DFT results

formula; symmetry; case; theory; remark; result; observed
hexagonal BaLu2Zr(11-20) surface; P-6m2, no. 187; slab thickness = 3.5 Å; DFT (PBEsol); -; work function 2.65 eV; -
FeB-type lanthanum monosilicide(010) surface; -; slab thickness = 4.0 Å; PBE+D4; -; conduction band minimum below the vacuum level 2.31 eV; -
w-boron nitride(11-20) surface; P63mc, no. 186; slab thickness = 10.2 Å; SCAN; -; conduction band minimum below the vacuum level 2.44 eV; BN (cubic, F-43m): electron affinity = -0.3 eV
PdFe3; Fm-3m; -; DFT (PBEsol); -; calculated E_g 0.00 eV; -
trigonal BeCdHgSe3; P3m1, no. 156; Al_Be, 1 out of 4; DFT (r2SCAN); -; "a 4.134 Å; cell parameter along the c axis 10.48 Å; average bond length at the dopant site (4 nearest neighbors) 2.504 Å; relative change in mean atomic volume 3.713 %"; -
Li2Pt3B; P4332; (001) surface, 10.1 Å film; r2SCAN+rVV10; doubtful: it includes the strain energy of another functional's geometry; surface energy γ 1.74 J/m²; -
cubic potassium iodide(001) surface; Fm-3m, no. 225; slab thickness = 14.4 Å; HSE06@PBE; -; calculated E_g 4.80 eV; bulk KI (rocksalt, Fm-3m): band gap = 6.0 eV
rhombohedral MgScGaO4(11-20) surface; R3m, no. 160; slab thickness = 6.6 Å; SevenNet-0 (machine-learned potential); -; surface energy γ 1.13 J/m²; -
rhombohedral ZnAl6; R-3m, no. 166; Ga_Al (site 1 of 3), 1 out of 24; DFT (PBE); -; "a 2.876 Å; average bond length at the dopant site (12 nearest neighbors) 2.852 Å; relative change in mean atomic volume 0.344 %"; -
beta-tin(IV) nitride(10-10) surface; -; slab thickness = 7.6 Å; DFT (r2SCAN); -; work function 6.10 eV; -
rhombohedral ordered InP0.5Sb0.5; R3m, no. 160; Sn_Sb, 1 out of 7; r2SCAN+SOC; doubtful: it includes the strain energy of another functional's geometry; substitution energy E_sub 0.89 eV; -
rhombohedral ZrRuN2; R-3m, no. 166; -; DFT (PBE); -; "a 3.316 Å; cell parameter along the c axis 13.45 Å; calculated density 8.566 g/cm3; average nearest-neighbour interatomic distance 2.198 Å; minimum interatomic distance 2.176 Å"; -
trigonal La2YLuO6(11-20) surface; P3m1, no. 156; slab thickness = 5.7 Å; DFT (PBE); doubtful: the cell's symmetry or starting geometry may have kept it from a lower structure; surface energy γ 1.11 J/m²; -
beta-SrSi2; I41/amd; (100) surface, 8.8 Å film; DFT (r2SCAN); -; work function 3.09 eV; -
alpha-quartz GeO2; P3221; (0001) surface, 5.7 Å film; DFT (r2SCAN); -; ionization energy 8.52 eV; -
rhombohedral aluminum oxide(11-20) surface; R3m, no. 160; slab thickness = 6.0 Å; DFT (r2SCAN); -; conduction band minimum below the vacuum level 2.09 eV; Al2O3 (phase not stated): electron affinity = 1 eV